Computed values

We ran HSE06+D3 on In7AlSb24S48 (space group Cm) and found that its formation enthalpy is -0.32 eV atom⁻¹.
When GaN<sub>4</sub>Ti<sub>3</sub> (space group Pm-3m) is calculated with r2SCAN+rVV10, the formation enthalpy is -1.46 eV atom⁻¹.
We ran r2SCAN on Mo2NiB2 (space group Immm) and found that its formation enthalpy is -0.50 eV atom⁻¹.
When Li8As2Se (space group Immm) is calculated with r2SCAN+rVV10, the formation enthalpy is -0.94 eV atom⁻¹.
We ran r2SCAN on AlTeY<sub>2</sub> (space group R-3m) and found that its formation enthalpy is -0.92 eV atom⁻¹.
We ran r2SCAN on Al<sub>2</sub>Cu<sub>2</sub>S<sub>3</sub>Se (space group C2) and found that its formation enthalpy is -0.92 eV atom⁻¹.
When NiAl2O4 (space group Fd-3m) is calculated with r2SCAN, the formation enthalpy is -2.64 eV atom⁻¹. When it is measured, the formation enthalpy is -1915.9 kJ/mol (298 K).
We ran r2SCAN on AsIn<sub>2</sub>Sb (space group P-4m2) and found that its formation enthalpy is -0.29 eV atom⁻¹.
We ran r2SCAN on KTbTe<sub>2</sub> (space group R-3m) and found that its formation enthalpy is -1.67 eV atom⁻¹.
We ran r2SCAN on Hg<sub>6</sub>TeTl<sub>2</sub> (space group C2/c) and found that its formation enthalpy is -0.09 eV atom⁻¹.
We ran r2SCAN+rVV10 on N<sub>2</sub>NbSc (space group P4/mmm) and found that its formation enthalpy is -1.78 eV atom⁻¹.
We ran r2SCAN on TiV<sub>4</sub>W (space group C2/m) and found that its formation enthalpy is -0.02 eV atom⁻¹.
When Sr3Ga2O6 (space group P21/c) is calculated with r2SCAN, the formation enthalpy is -2.63 eV atom⁻¹.
When BeNb<sub>2</sub>Si (space group P2<sub>1</sub>/m) is calculated with r2SCAN, the formation enthalpy is -0.51 eV atom⁻¹.
When GeHg<sub>2</sub>Te<sub>4</sub> (space group I-42m) is calculated with r2SCAN+rVV10, the formation enthalpy is -0.10 eV atom⁻¹.
When BeMgTe<sub>2</sub> (space group I-42d) is calculated with HSE06+D3, the formation enthalpy is -0.67 eV atom⁻¹.
When IrZnZr (space group Cmcm) is calculated with r2SCAN, the formation enthalpy is -0.81 eV atom⁻¹.
When B<sub>4</sub>Ta<sub>3</sub>Ti (space group Pmm2) is calculated with r2SCAN, the formation enthalpy is -0.91 eV atom⁻¹.
When TlPO4 (space group Cmcm) is calculated with r2SCAN, the formation enthalpy is -1.76 eV atom⁻¹.
We ran r2SCAN on HfN<sub>5</sub>Zr<sub>4</sub> (space group I4/m) and found that its formation enthalpy is -1.94 eV atom⁻¹.
When InPdY (space group P-62m) (non-spin-polarized) is calculated with r2SCAN, the formation enthalpy is -0.91 eV atom⁻¹.
We ran r2SCAN+D4 on Nb (space group Im-3m) (no spin) and found that its formation enthalpy is 0.00 eV atom⁻¹.
When Si<sub>2</sub>Te (space group Pmmn) is calculated with optB86b-vdW, the formation enthalpy is 0.09 eV atom⁻¹.
When O<sub>48</sub>PdRh<sub>8</sub>Sr<sub>7</sub>Te<sub>8</sub> (space group C2) is calculated with r2SCAN, the formation enthalpy is -1.50 eV atom⁻¹.
When As<sub>3</sub>Ge<sub>2</sub>Mg<sub>2</sub>P (space group C2) is calculated with HSE06, the formation enthalpy is -0.35 eV atom⁻¹.
We ran r2SCANh on Ca<sub>7</sub>O<sub>48</sub>PbTe<sub>8</sub>Ti<sub>8</sub> (space group P312) and found that its formation enthalpy is -2.38 eV atom⁻¹.
We ran r2SCANh on CdN<sub>24</sub>Ta<sub>8</sub>Zn<sub>15</sub> (space group P1) and found that its formation enthalpy is -0.69 eV atom⁻¹.
When BaPbSi2O6 (space group Cmcm) is calculated with r2SCAN+rVV10, the formation enthalpy is -2.86 eV atom⁻¹.
We ran r2SCAN+U on F<sub>24</sub>GaTi<sub>7</sub> (space group P-1) and found that its formation enthalpy is -3.59 eV atom⁻¹.
We ran r2SCAN+rVV10 on Co<sub>8</sub>Pt (space group Cmcm) and found that its formation enthalpy is -0.02 eV atom⁻¹.
When GeO<sub>5</sub>SnSr (space group C2/c) is calculated with r2SCAN, the formation enthalpy is -2.30 eV atom⁻¹.
When K2Zn3Se4 (space group Ibam) is calculated with r2SCAN+rVV10, the formation enthalpy is -1.05 eV atom⁻¹.